Computed values

formula	functional	remark	electron barrier [eV]	hole barrier [eV]
Pd₃Sn on a Si(100) substrate	r2SCAN with HSE06 band edges	this method failed its lab check	0.55	0.57